Calculated properties

formula  space group  case  functional  remark  result
Ba2PtZrO6  Fm-3m  K on Ba's site, in the growth that favours it most  r2SCAN with HSE06 band edges  further charges may be stable  formation energy for E_F in the middle of the band gap -0.14 eV
Co1 Ge2 Ni1  Pmc2_1, #26  -  r2SCAN + spin-orbit coupling  -  Co orbital moment for magnetization along the b axis 0.029 Bohr magnetons; orbital magnetic moment of cobalt with spins along the a axis 0.022 Bohr magnetons
B1 Ga1 Mn1  Cmmm, #65  -  r2SCAN + spin-orbit coupling  -  Mn orbital moment for magnetization along the b axis 0.020 Bohr magnetons; Ga orbital moment for magnetization along the b axis -0.002 Bohr magnetons; B orbital moment for magnetization along the b axis -0.002 Bohr magnetons; orbital magnetic moment of manganese with spins along the a axis 0.014 Bohr magnetons; orbital magnetic moment of gallium with spins along the a axis 0.000 Bohr magnetons; orbital magnetic moment of boron with spins along the a axis -0.002 Bohr magnetons
Au1 Ni3 Y4  Pmm2, #25  gold-197 Mössbauer spectra  r2SCAN  -  Mössbauer quadrupole splitting of gold 2.47 mm/s; V_zz at the Au nucleus 21.0 ×10²¹ V/m²; gold electric field gradient (EFG) asymmetry parameter 0.83
Fe1 Ge2 La1 Mn1  I-4m2, #119  -  r2SCAN + spin-orbit coupling  -  Mn orbital moment for magnetization along the b axis 0.010 Bohr magnetons; Fe orbital moment for magnetization along the b axis 0.070 Bohr magnetons; manganese orbital moment m_orb for the [−0.94 0 1] spin direction 0.016 Bohr magnetons; iron orbital moment m_orb for the [−0.94 0 1] spin direction 0.075 Bohr magnetons
LuBi3O6  R-3  Sn on Bi's site, in the growth that favours it most  r2SCAN with HSE06 band edges  -  formation energy for E_F in the middle of the band gap 0.07 eV
Cr1 Gd1 Ir1 O6  P-31c, #163  iridium-193 Mössbauer spectra  r2SCAN  -  Mössbauer quadrupole splitting of iridium 1.06 mm/s; V_zz at the Ir nucleus 6.85 ×10²¹ V/m²; iridium electric field gradient (EFG) asymmetry parameter 0.00
Ti5Al2C3  R-3m  neutral Ti vacancy, site 6c at 0 0 0.28, Ti-rich  r2SCAN  -  unrelaxed defect formation energy 5.96 eV
Ca1 Mn5 O7  P2_1/m, #11  -  r2SCAN+U  -  3d-projected electron count per Mn site in the occupied bands 5.1; occupied Mn 3d band center relative to the valence band maximum -3.47 eV; 2p-projected electron count per O site in the occupied bands 5.2; occupied O 2p band center relative to the valence band maximum -3.94 eV
Ca3Au2Zn9  Immm  -  r2SCAN  -  V_zz at the Au nucleus 22.9 ×10²¹ V/m²; gold electric field gradient (EFG) asymmetry parameter 0.57; magnitude of e²qQ/h at the Au site 303 MHz; highest-frequency Au NQR line 159 MHz
Br1 Cl1 Mn1  C2/m, #12  -  r2SCAN + spin-orbit coupling  -  Mn orbital moment for magnetization along the b axis 0.009 Bohr magnetons; manganese orbital moment m_orb for the [0.64 0 1] spin direction 0.009 Bohr magnetons
Ba1 Ga2 O6 Si1  C2/c, #15  temperature: 300 K  r2SCAN  -  median mean free path of heat-carrying phonons 3.3 nm; median heat-carrier speed 2.2 km/s; median relaxation time τ of the heat carriers 1.6 ps
CsOsF6 (cesium hexafluoroosmate(V))  R-3m, #166  -  r2SCAN  -  magnitude of e²qQ/h at the Os site 42.3 MHz; highest-frequency Os NQR line 21.1 MHz
Ga2 Ir1 Ti1  Cmcm, #63  iridium-193 Mössbauer spectra  r2SCAN  -  Mössbauer quadrupole splitting of iridium 2.28 mm/s; V_zz at the Ir nucleus 14.5 ×10²¹ V/m²; iridium electric field gradient (EFG) asymmetry parameter 0.37
P6_3/mmc AuSn(10-11) deposited on Im-3m Nb(100)  -  -  r2SCAN+rVV10  the work of separation and contact potential missed their lab checks  contact potential 0.69 eV
Cu3 O4 Ti1  Pnnm, #58  -  r2SCAN+U  -  Neel temperature 2.4 K; mean-field transition temperature T_MF 16 K; Curie-Weiss temperature θ_CW 0.063 K